Simulation summary

With MACE-MPA-0 (machine-learned potential), we obtain for Ir-site Fe (4-fold site) in calcium iridium platinum silicide (Ca2Ir3PtSi4) (C222, orthorhombic) (1 in 9) an energy of substitution of 0.96 eV. With DFT-HSE06, we obtain for Ge-site As in Al2GeS (I-42d, tetragonal) (1 in 8) a calculated width of the largest electronic gap close to EF of 1.695 eV and a calculated energy gap between occupied and unoccupied states of 0.000 eV. Calculations on a sheet of InGaS2Se (Cmc21) (2 layers) with SCAN+rVV10 yield an electron affinity of 4.56 eV. With DFT-PBEsol, we obtain for Pb2AsI (R3m) a near-Fermi-level density of states (DOS, window half-width ≈ 0.4 eV) of 0.113 states/eV per atom. Calculations on a two-dimensional structure of calcium lead iodide (Ca2PbI6) (P-31m, trigonal) (2 layers) with r²SCAN+D3(BJ) yield an IP of 6.67 eV. Calculations on the Ga2AlNP2(100) surface (I-4m2, tetragonal) (7.3 Å film) with DFT-r2SCAN yield a calculated band-gap energy of 1.00 eV. Calculations on the (010) surface of La2NiTiO6 (P21/c) (5.5 Å film) with DFT-r2SCAN yield a surface energy per unit area of 1.19 J/m^2. Calculations on La2Ni2GeAs (P-6m2, hexagonal) with DFT-PBEsol yield a near-Fermi-level density of states (DOS, window half-width ≈ 0.4 eV) of 0.712 states/eV per atom.